Simulation summary

Formula  Symmetry  Case  Functional  Result
SnSiO4  I41/a  -  rigid-ion Morse (force field)  atomic volume 10.1 A^3/atom
Fe4Co2SiGe  P-4m2  1 + 1 superlattice  r2SCAN  theoretical density 8.232 g/cc; mean distance to the closest neighbouring atom 2.428 Å; lattice parameter along the a axis 3.979 Å; lattice constant c 5.631 Å; average distance from Ge to its 8 nearest neighbors 2.454 Å; average distance from Si to its 8 nearest neighbors 2.420 Å
CaMgLa2Ga8  P-4m2  2 + 2 superlattice  HSE06  DOS near E_F (about ±0.4 eV) 0.440 states/eV per atom
YLu  P-3m1  4 + 4 superlattice  r²SCAN-L  DOS near E_F (about ±0.4 eV) 1.630 states/eV per atom
Cu2AlGaO4  P-6m2  2 + 2 superlattice  PBEsol  mean high-frequency relative permittivity 5.883; long-wavelength refractive index n_∞ averaged over polarisation directions 2.426
TaMoN  P4/nmm  -  PBEsol  heat of formation -0.91 eV/atom
SmInTeSe  R3m  1 + 1 superlattice  PBEsol+SOC  magnetic moment per atom 1.35 μB per atom
NaCuMnTe2  P3m1  -  HSE06  magnetic moment per atom 1.00 μB per atom
HfGa2  P6/mmm  -  PBEsol  calculated energy gap 0.00 eV
Sc4FeCo  I422  -  r2SCAN  DOS near E_F (about ±0.4 eV) 1.047 states/eV per atom
La2Ir3NiAs4  P-4m2  -  MACE-MPA-0 (machine-learned potential)  heat of formation -0.80 eV/atom
LaAg2In2  I4/mmm  -  r2SCAN  heat of formation -0.38 eV/atom